First-principles data

A nearest-neighbor Lu_Hf–Li_i pair in monoclinic hafnium dioxide (space group P21/c, No. 14) (charge +1, spin 1/2, about C1 symmetry, nucleus: O with 1 Li at 1.80 Å, 2 Hf at 2.05 to 2.16 Å and 1 Lu at 2.21 Å, 2.82 Å from the atom with the most spin) was studied in PBEsol on HSE06 geometries (remark: the sign means little, as η is near 1), where its ¹⁷O quadrupole coupling constant equals 0.70 MHz.
Tc_Al in corundum (aluminium oxide) (charge 0, spin 1, about C1 symmetry, nucleus: O with 3 Al at 1.83 to 1.98 Å and 1 Tc at 2.00 Å, 2.0 Å from the atom with the most spin) was studied in r2SCAN on HSE06 geometries, where its ¹⁷O quadrupole coupling constant equals 2.60 MHz and its Voronoi spin population of the atom equals 0.090 electrons.
Within r2SCAN on HSE06 geometries, Sc_Zr in monoclinic zirconium oxide (charge +1, spin 1, about C1 symmetry, nucleus: O with 1 Sc at 2.19 Å and 2 Zr at 2.19 to 2.30 Å, 2.73 Å from the atom with the most spin) (remark: a lower, rearranged state exists) is found to have a ¹⁷O quadrupole coupling constant of -11.4 MHz and a Voronoi spin population of the atom of 0.738 electrons.